Simulation summary

## EtOH adsorbed on fluorinated monoclinic ZrO2(-111), with 18.0 F per nm², coverage 0.75 per nm², intact
r2SCAN+rVV10 results
remark: the surface is metastable, as it has a lower form; a bond of the surface opens
shortest bond from adsorbate O to surface Zr: 2.26 Å
O-H(ads)···F hydrogen bond length (shortest, H···F): 1.64 Å
maximum adsorption-induced C–O bond length change: 0.041 Å
maximum adsorption-induced O–H bond length change: 0.020 Å
maximum adsorption-induced C–H bond length change: -0.013 Å

## CoAl in Pm-3m, #221, freestanding 2.99 nm (110) film, 15-layer slab
r2SCAN on rescaled PBEsol geometries results
density of states at the Fermi level: 0.333 states/(eV atom)

## O-vacancy defect in an a-Ga-Zn-O film composition of Ga:Zn = 1:1 (atomic), site average, O bonded to 1×Ga + 2×Zn
DFT (r2SCAN) results
remark: a learned potential made the glass; not checked against measurements
energy relative to the average O site, charge +2: -0.11 eV

## amorphous In-Ga-Zn-O (In:Ga:Zn = 3:1:2), O atom (bonded to 2 In and 1 Ga; 3.34 Å from the defect) at an O vacancy holding one H (charge -1; as H on metal; the missing O was bonded to 2 In and 2 Zn; nearest metals In at 1.3 Å, In at 1.7 Å, In at 2.8 Å, Zn at 3.8 Å and Ga at 3.8 Å)
DFT (r2SCAN) results
remark: not checked against measurements; a learned potential made the glass; metals trap two of the electrons, and in HSE06 such forms are almost never as stable as charge +1; without the cell's charged background, about 0.2 eV higher per unit of positive charge; with the core hole its sign may differ
O 1s binding energy shift without final-state effects, relative to the O average in the defect-free film: -0.43 eV
defect-induced initial-state shift in the O 1s binding energy of the same atom: -0.24 eV

## butanal adsorbed on TiN(111), with a full layer of O in the places of the next N, and H on one O in three, adsorbed as the whole molecule, 1.08 per square nanometre
vdW-DF2 results
remark: not checked against measurements; an idealized termination; at best metastable, as a reacted form is lower in r2SCAN+rVV10
adsorption energy, negative when adsorption is favourable: -0.68 eV

## gas-phase reaction Si(CH3)3(OCH3) + SiH(NH2)3 → SiH(CH3)3 + Si(NH2)3(OCH3), second reactant: a molecular model of a hydride on nitride; surface modeled: silicon nitride
PW6B95-D3(BJ)//ωB97X-D3(BJ) results
remark: not checked against measurements
H(products) − H(reactants) at 298 K: -14.1 kJ mol⁻¹

## gas-phase dissociation AuCl(PMe3)⁺ → AuCl⁺ + PMe3
ωB97M-V//ωB97X-D3(BJ) results
remark: not checked against measurements
reaction energy for dissociation at 0 K: 4.37 eV

## amorphous In-Ga-Zn-O (In:Ga:Zn = 5:1:3), In atom (bonded to 4 O; to 5 O without the defect; 2.58 Å from the defect) at an O vacancy (charge +2; the missing O was bonded to 4 In; nearest metals In at 2.1 Å, In at 2.4 Å, In at 2.5 Å, In at 2.6 Å and Zn at 3.7 Å)
LAK on r2SCAN geometries results
remark: such values missed their lab check, which had only other elements; a learned potential made the glass
¹¹⁵In C_Q: 320 MHz

## Al in Fm-3m, #225, B–vacancy complex, CN(B–Al) = 5, incl. E_f(vacancy), ref. rhombohedral α-B
RPBE on rescaled r2SCAN geometries results
remark: not checked against measurements
heat of solution without zero-point correction: 1.96 eV

## amorphous InGaZnO4 (cooled at 3 K/ps), O atom (bonded to 3 In and 1 Zn; 2.67 Å from the defect) at interstitial H (charge -1; as H on metal; nearest metals In at 1.8 Å, Zn at 1.9 Å, Zn at 2.1 Å, Zn at 2.3 Å and In at 3.2 Å)
DFT (r2SCAN) results
remark: not checked against measurements; a learned potential made the glass; usually not the lowest form at this charge; includes a lasting rearrangement of the glass; without the cell's charged background, about 0.2 eV higher per unit of positive charge; with the core hole its sign may differ
O 1s binding energy shift without final-state effects, relative to the O average in the defect-free film: -0.13 eV
defect-induced initial-state shift in the O 1s binding energy of the same atom: 0.10 eV

## single gas-phase pair of neutral Rb and Xe atoms, lowest electronic state found, relative to the separated-atom limit
scalar-relativistic LDA results
remark: not checked against measurements
pair interaction energy at an interatomic distance of 0.3 Å: 11535.2 eV
pair interaction energy at an interatomic distance of 0.35 Å: 7884.9 eV
pair interaction energy at an interatomic distance of 0.4 Å: 5419.2 eV
pair interaction energy at an interatomic distance of 0.45 Å: 3856.2 eV
pair interaction energy at an interatomic distance of 0.5 Å: 2850.1 eV
pair interaction energy at an interatomic distance of 0.6 Å: 1664.7 eV

## diamond cubic Si, Ge substitutional complexed with interstitial F, charge -1, atom: Si with 1 F at 1.88 Å, 3 Si at 2.37 Å and 1 Ge at 2.48 Å, 1.9 Å from the defect
PBEsol ΔSCF on r2SCAN geometries results
remark: such values missed their lab check; one k-point can split like atoms by about 0.3 eV; the frozen core may make Si's shifts 10 to 20% too large
ΔBE(Si 2p) vs. defect-free bulk: -0.04 eV

## Ru(0001) with a quarter monolayer of atomic oxygen adsorbed at hcp hollows in a (2×2) arrangement, Cl atom (bonded to B, and to 2 Ru of the surface) of intact adsorbed BCl3, adsorbate coverage of 0.99 per nm²
r2SCAN on r2SCAN+rVV10 geometries results
remark: at best metastable, as a reacted form is lower
ground-state partial charge on Cl from Bader analysis: -0.54 e
atoms-in-molecules (AIM) charge on Cl with the core vacancy present and its charge counted: -0.04 e
screening electrons gained by the adsorbate with the core hole (Bader count, which overstates charge transfer): 0.63

## MoSi2 in I4/mmm, #139, freestanding 0.78 nm (001) film, 6 atomic planes, both surfaces ending in Si 1.29 Å above the adjacent Mo plane as cut, ordered N overlayer adsorbed on the upper surface at a coverage of 9.7 atoms nm⁻²
PBEsol on rescaled r2SCAN geometries results
remark: this method missed its lab check on elements' work functions
electron work function W, mean of the top and bottom sides: 4.58 eV

## a-HfO2 (6.7 OH/nm²), reaction BuPO3H2 → PC4H10O3* + H* (BuPO3H2 = butylphosphonic acid), supercell area 1.19 nm², p_gas = 10 Pa
transition-state theory on HSE06-D3(BJ)//r2SCAN+rVV10 results
remark: r2SCAN+rVV10 missed its lab check on sticking probabilities; no saddle was found; one patch of a glass that a learned potential made; the product can fall back, so it assumes a further step that takes 1 s
log10 of the net rate per site in s⁻¹ at 150 °C, ignoring competing reactions: 4.3
log10 of the net rate per site in s⁻¹ at 250 °C, ignoring competing reactions: 4.3
log10 of the net rate per site in s⁻¹ at 350 °C, ignoring competing reactions: 2.5
log10 of the net rate per site in s⁻¹ at 450 °C, ignoring competing reactions: -0.3

## YPdSn in Pnma, r2SCAN structure, axes b < a < c
r2SCAN + spin-orbit coupling + Boltzmann transport with a constant mean free path results
remark: the same calculation in r2SCAN missed its lab check
effective carrier density derived from the magnitude of the averaged Hall coefficient at 295 K: 2.32 ×10²² cm⁻³
μ_H(295 K) per nm of mean free path: 1.40 cm2/V·s